## InGa₃N₃Sb (P3m1)
PET-MAD-S 1.6 (machine-learned potential) results
lowest optical phonon frequency at Γ (imaginary shown as negative): 36.51 cm^-1

## KInBr₃ (R3)
PET-MAD-S 1.6+D3(BJ) (machine-learned potential) results
lowest optical phonon frequency at Γ (imaginary shown as negative): 35.33 cm^-1

## Pd2In3Bi (Fmm2)
r2SCAN results
lowest optical phonon frequency at Γ (imaginary shown as negative): 63.95 cm^-1

## NiFe₃O₆ (Cmmm)
CHGNet 0.3.0 (machine-learned potential) results
remark: not the ground state
lowest optical phonon frequency at Γ (imaginary shown as negative): 72.48 cm^-1

## B4Al3NAs6 (R3m)
PET-OMat-S (machine-learned potential) results
lowest optical phonon frequency at Γ (imaginary shown as negative): -287.9 cm^-1

## Sc₅P₄Se (Immm)
SevenNet-l3i5 (machine-learned potential) results
lowest optical phonon frequency at Γ (imaginary shown as negative): 91.07 cm^-1

## Sc₃Rh₄Zn (R3̄m)
PET-OMat-S (machine-learned potential) results
lowest optical phonon frequency at Γ (imaginary shown as negative): 103.5 cm^-1

## NaHSe (Cc)
PBEsol results
lowest optical phonon frequency at Γ (imaginary shown as negative): 48.01 cm^-1
average high-frequency dielectric constant: 3.009
threshold energy for strong absorption (10 per micrometer): 4.189 eV
reflectance at 589 nm: 10.30 %
refractive index at a wavelength of 589 nm: 1.945
imaginary refractive index (589 nm): 0.000

## Ba₂Si₃O₈ (C2/m)
MACE-MPA-0 (machine-learned potential) results
lowest optical phonon frequency at Γ (imaginary shown as negative): 16.40 cm^-1

## Al₂NiCu₂ (I4/mmm)
MACE-MPA-0 (machine-learned potential) results
lowest optical phonon frequency at Γ (imaginary shown as negative): 132.7 cm^-1

## UFe₃B₂ (P6/mmm), biaxially strained by +4.5% in the (0001) plane
CHGNet 0.3.0 (machine-learned potential) results
lowest optical phonon frequency at Γ (imaginary shown as negative): -58.88 cm^-1

## C₆H₆N₂O₂Te (P1̄), under 2 GPa
PET-OMat-S+D3(BJ) (machine-learned potential) results
lowest optical phonon frequency at Γ (imaginary shown as negative): 57.78 cm^-1

## NiPt₅Zn₄ (P4/mmm)
rVV10 results
lowest optical phonon frequency at Γ (imaginary shown as negative): 38.08 cm^-1

## Fe₇Ni₂ (P3̄m1)
SevenNet-l3i5 (machine-learned potential) results
lowest optical phonon frequency at Γ (imaginary shown as negative): 99.84 cm^-1

## In3Al2P4As (R3m)
SevenNet-0 (machine-learned potential) results
lowest optical phonon frequency at Γ (imaginary shown as negative): 33.19 cm^-1

## Co₅CuAl₄ (P4/mmm)
PET-OMat-S (machine-learned potential) results
lowest optical phonon frequency at Γ (imaginary shown as negative): 100.5 cm^-1

## FeCu₇ (I4/mmm)
HSE06 results
lowest optical phonon frequency at Γ (imaginary shown as negative): 115.3 cm^-1

## C₄H₆Cl₁₀Ge₄ (P1̄)
PET-MAD-S 1.6+D3(BJ) (machine-learned potential) results
lowest optical phonon frequency at Γ (imaginary shown as negative): 36.42 cm^-1

## Sn₄SSe₂Te (P4mm)
PBEsol results
lowest optical phonon frequency at Γ (imaginary shown as negative): -68.74 cm^-1

## Na₄SnP₂ (R3̄m)
MACE-MPA-0 (machine-learned potential) results
lowest optical phonon frequency at Γ (imaginary shown as negative): -66.05 cm^-1

## Sr₂SnTe₃ (P3̄m1)
PBEsol results
lowest optical phonon frequency at Γ (imaginary shown as negative): 52.15 cm^-1

## Hf₃Zr₃RhSb₂ (P6̄2m)
PET-MAD-S 1.6 (machine-learned potential) results
lowest optical phonon frequency at Γ (imaginary shown as negative): 80.26 cm^-1

## AlCoSe3 (Cmc21)
PET-OMat-S (machine-learned potential) results
lowest optical phonon frequency at Γ (imaginary shown as negative): 62.99 cm^-1

## BaTi₂InO₆ (Cm)
SevenNet-l3i5 (machine-learned potential) results
lowest optical phonon frequency at Γ (imaginary shown as negative): 66.57 cm^-1

## TiPSe (Immm)
PET-OMat-S (machine-learned potential) results
lowest optical phonon frequency at Γ (imaginary shown as negative): 129.8 cm^-1

## PbZnTe₂ (P4/mmm)
PET-OMat-S (machine-learned potential) results
lowest optical phonon frequency at Γ (imaginary shown as negative): -67.32 cm^-1

## YHgPb (P6₃mc)
HSE06 results
lowest optical phonon frequency at Γ (imaginary shown as negative): -30.67 cm^-1

## C₃H₆Cl₆Si₃ (P1̄), under 2 GPa
PET-OMat-S+D3(BJ) (machine-learned potential) results
lowest optical phonon frequency at Γ (imaginary shown as negative): 53.89 cm^-1

## Pd₇Sn₃ (C2/m)
PBEsol results
lowest optical phonon frequency at Γ (imaginary shown as negative): 60.77 cm^-1

## Ag₃Hg (Pm3̄m)
r2SCAN results
lowest optical phonon frequency at Γ (imaginary shown as negative): 79.44 cm^-1

## GeHBr₃ (P6₃)
MACE-MPA-0+D3(BJ) (machine-learned potential) results
lowest optical phonon frequency at Γ (imaginary shown as negative): 28.91 cm^-1

## SnTe2 (P-3m1)
PET-OMAD-S (machine-learned potential) results
lowest optical phonon frequency at Γ (imaginary shown as negative): 106.1 cm^-1